Simulation summary

hydroxylated α-Al2O3(0001), with 15.3 bridging OH per nm², C atom (in C2H5S; bonded to 2 H, C and S) of the adsorbed product of the step OH* + EtSH → SEt* + H2O, coverage 0.73 per nm² / r2SCAN on r2SCAN+rVV10 geometries (remark: the product may have lower forms) / Bader charge of C (ground state): -0.08 e / Bader charge of C (with the core hole, counting its charge): -1.07 e / adsorbate's gain of Bader electrons with the core hole (which overstates the charge transfer): 0.15
neutral Ca atom interacting with a neutral Ir atom in vacuum, ΔE = E_pair − ΣE_atom, lowest electronic state identified / scalar-relativistic PBE0 (remark: not checked against measurements) / interaction energy (0.3 Å apart): 8762.3 eV / interaction energy (0.35 Å apart): 5871.9 eV / interaction energy (0.4 Å apart): 4039.8 eV / interaction energy (0.45 Å apart): 2840.8 eV / interaction energy (0.5 Å apart): 2047.9 eV / interaction energy (0.6 Å apart): 1135.8 eV